{"formula": "SrP₃", "sg": "C2/m, #12", "xc": "r2SCAN", "density [g/cm³]": 3.34, "energy above competing phases [meV/atom]": -34, "cohesive energy [eV/atom]": 3.77}
{"formula": "Lu4Nb3O12(AsO4)", "sg": "P1", "xc": "r2SCAN", "density [g/cm³]": 7.72, "energy above competing phases [meV/atom]": 0, "cohesive energy [eV/atom]": 6.75}
{"formula": "Th₅P₆", "sg": "C2/m, #12", "xc": "r2SCAN", "density [g/cm³]": 7.33, "cohesive energy [eV/atom]": 6.06, "states at Fermi level [per eV per atom]": 0.43}
{"formula": "NaCaPt₂P₂", "sg": "Imm2, #44", "xc": "PBE", "density [g/cm³]": 7.25, "energy above competing phases [meV/atom]": -14, "cohesive energy [eV/atom]": 4.35, "states at Fermi level [per eV per atom]": 0.49}
{"formula": "Na2PdP2", "sg": "P4/mbm", "xc": "r2SCAN+rVV10", "density [g/cm³]": 4.07, "cohesive energy [eV/atom]": 3.33, "states at Fermi level [per eV per atom]": 0.31}
{"formula": "CsHgSbSe₃", "sg": "Cmcm, #63", "xc": "r2SCAN+rVV10", "density [g/cm³]": 6.19, "energy above competing phases [meV/atom]": 31, "cohesive energy [eV/atom]": 2.69}
{"formula": "BaSbF", "sg": "P4/nmm", "xc": "r2SCAN+rVV10", "density [g/cm³]": 5.42, "energy above competing phases [meV/atom]": 81, "cohesive energy [eV/atom]": 4.45, "states at Fermi level [per eV per atom]": 0.19}
{"formula": "Pt3Ga", "sg": "I4/mcm", "xc": "r2SCAN", "density [g/cm³]": 18.16, "energy above competing phases [meV/atom]": -36, "cohesive energy [eV/atom]": 5.45, "states at Fermi level [per eV per atom]": 0.53}
{"formula": "YCdTe", "sg": "P4/nmm", "xc": "r2SCAN", "density [g/cm³]": 6.56, "energy above competing phases [meV/atom]": 143, "cohesive energy [eV/atom]": 3.43, "states at Fermi level [per eV per atom]": 0.57}
{"formula": "Sr₂Mn₂SbAsF₂", "sg": "P4mm, #99", "xc": "r2SCAN", "density [g/cm³]": 5.20, "energy above competing phases [meV/atom]": 7, "cohesive energy [eV/atom]": 4.29}
{"formula": "TlYTe₂", "sg": "R3̄m, #166", "xc": "r2SCAN", "density [g/cm³]": 6.51, "energy above competing phases [meV/atom]": -58, "cohesive energy [eV/atom]": 3.95, "experiment": "density = 6.49 g/cm³ (α-NaFeO2 type, X-ray density)"}
{"formula": "ThCoSi", "sg": "P6₃/mmc, #194", "xc": "r2SCAN", "density [g/cm³]": 9.17, "cohesive energy [eV/atom]": 5.72, "states at Fermi level [per eV per atom]": 0.749}
{"formula": "La₂SiI", "sg": "R3̄m, #166", "xc": "r2SCAN", "density [g/cm³]": 5.37, "cohesive energy [eV/atom]": 4.64, "states at Fermi level [per eV per atom]": 0.495}
{"formula": "YPtP", "sg": "P6̄m2, #187", "xc": "r2SCAN", "density [g/cm³]": 9.17, "energy above competing phases [meV/atom]": -73, "states at Fermi level [per eV per atom]": 0.36}
{"formula": "BeO", "sg": "P6₃/mmc, #194", "xc": "r2SCAN", "density [g/cm³]": 2.46, "cohesive energy [eV/atom]": 6.17, "experiment": "BeO (hexagonal, P63mc): cohesive energy = 6.07 eV per atom (atomization enthalpy at 298 K, thermochemical cycle); BeO (α, P63mc): density = 3.01 g/cm³"}
{"formula": "ZrGe₂TeF₆", "sg": "Amm2, #38", "xc": "r2SCAN+D4", "density [g/cm³]": 4.24, "energy above competing phases [meV/atom]": 159}
{"formula": "Bi₂Ge₂As₂Se₃", "sg": "P3̄m1, #164", "xc": "r2SCAN+D4", "density [g/cm³]": 6.54, "energy above competing phases [meV/atom]": 55, "states at Fermi level [per eV per atom]": 0.02}
{"formula": "CsTaB₂O₆", "sg": "P6̄2m, #189", "xc": "r2SCAN", "density [g/cm³]": 4.94, "energy above competing phases [meV/atom]": 35, "cohesive energy [eV/atom]": 6.56}
{"formula": "LiSbSCl₂", "sg": "Cmcm, #63", "xc": "r2SCAN+rVV10", "density [g/cm³]": 3.54, "energy above competing phases [meV/atom]": 50, "cohesive energy [eV/atom]": 3.23}
{"formula": "CaEr₄Sn₄Te₁₁", "sg": "C2/m, #12", "xc": "r2SCAN", "density [g/cm³]": 6.41, "energy above competing phases [meV/atom]": 36}
{"formula": "CdThSe₃", "sg": "Cmcm, #63", "xc": "r2SCAN", "density [g/cm³]": 7.45, "energy above competing phases [meV/atom]": 31, "cohesive energy [eV/atom]": 4.41}
{"formula": "CrSBr", "sg": "Pmmn", "xc": "r2SCAN+rVV10", "density [g/cm³]": 4.09, "energy above competing phases [meV/atom]": -3, "cohesive energy [eV/atom]": 3.84, "experiment": "density = 4.099 g/cm³ (single crystal, 294 K, X-ray density, single-crystal X-ray diffraction)"}
{"formula": "BiTe₂", "sg": "P3̄m1, #164", "xc": "vdW-DF3-opt2", "density [g/cm³]": 7.58, "energy above competing phases [meV/atom]": 53, "states at Fermi level [per eV per atom]": 0.52}
{"formula": "AgBiSeS", "sg": "Cmc2₁, #36", "xc": "r2SCAN+D4", "density [g/cm³]": 6.85}